First-principles data

compound	space group	case	method	remark	result	observed
MgSn₃Zn₄O₈	Pm, #6	oxygen-site sulfur (SO) (site 8 of 8), 1 in 16	B3PW91	-	computed widest gap near the Fermi level 2.708 eV; computed gap between filled and empty levels 2.708 eV	-
Ag₂ClBr	I4̄2d, #122	chlorine-site iodine (ICl), 1 in 8	M08-SO	-	computed widest gap near the Fermi level 4.801 eV; computed gap between filled and empty levels 4.801 eV	-
Cd₅ZnS₄Se₂	P3m1, #156	neutral missing sulfur atom (VS) (site 1 of 4), 36-atom cell	BLYP	-	computed widest gap near the Fermi level 0.945 eV; computed gap between filled and empty levels 0.945 eV	-
Cs5CuO2Te	P4/mmm	Zn substituting for Cu, 1 in 4	PBE0	-	computed widest gap near the Fermi level 1.459 eV; largest spin moment on one atom 0.037 μB	-
ZnAl2Se4	P-42m	-	r2SCAN	-	computed widest gap near the Fermi level 2.657 eV; computed gap between filled and empty levels 2.657 eV	ZnAl2Se4 (I-4): band gap 3.68 eV (single crystal, 10 K, direct, from A exciton series limit, E||c, excitonic reflection spectra)
Sn₂GeSi₃N₈	C2/m, #12	-	HSE06	-	computed widest gap near the Fermi level 2.310 eV; computed gap between filled and empty levels 2.310 eV	-
Al7P3AsSb3	R3m	S substituting for P (site 2 of 3), 1 in 9	r²SCAN+D3(BJ)	-	computed widest gap near the Fermi level 0.282 eV; computed gap between filled and empty levels 0.000 eV	-
RbGdTe4	P4/nbm	Zr substituting for Gd, 1 in 4	HSE06	-	computed widest gap near the Fermi level 0.204 eV; computed gap between filled and empty levels 0.000 eV	-
BaFe₂F₈	C2, #5	-	HSE06	-	computed widest gap near the Fermi level 5.239 eV; computed gap between filled and empty levels 5.239 eV; largest spin moment on one atom 4.219 μB	-
MgMnC₂O₆	R3̄, #148	manganese-site iron (FeMn), 1 in 4	DSH	doubtful	computed widest gap near the Fermi level 7.547 eV	-
FeVP₂O₈F₂	P1̄, #2	-	SCAN+rVV10	-	computed widest gap near the Fermi level 1.195 eV; computed gap between filled and empty levels 1.195 eV	-
In₂B₅N₇	Cm, #8	boron-site aluminum (AlB) (site 4 of 5), 1 in 15	PBE0-1/3	-	computed widest gap near the Fermi level 3.179 eV; computed gap between filled and empty levels 3.179 eV	-